When a neutral missing Rh atom (next to 3 Ga, 4 La and 3 Rh) in Ga₂Rh₄La₃ [C2/m] (27-atom cell) is calculated with DFT-r2SCAN, the density of states within about 0.4 eV of the Fermi level is 0.618 states/eV per atom.